Q: What does r2SCAN on r2SCAN+rVV10 geometries give for 2H-MoTe₂:Br (P63/mmc, [Br] = 4.1×10²⁰ cm⁻³, 1.56% of Te sites) (bulk layered crystal, periodic neutral dopants, undoped r2SCAN+rVV10 lattice, site symmetry 3m, no SOC) (remark: not checked against measurements; another form is close in energy, and other methods may prefer it; the sampled k-points may miss some valleys)?
A: The Fermi level above the conduction band edge (undoped host with as many electrons in jellium) is 0.106 eV.

Task: estimate the r2SCAN meta-GGA result for C(Al)-La(Al) in corundum (Al₂O₃) (charge 0, C1 symmetry, local vibrational mode: the highest of 3).
Answer: share of the mode's kinetic energy (on the defect's C) 0.69, share of the mode's kinetic energy (on an O 1.33 Å from the defect's C) 0.21, share of the mode's kinetic energy (on an O 1.34 Å from the defect's C) 0.07 and angle of the motion from the c axis (for the defect's C) 80 degrees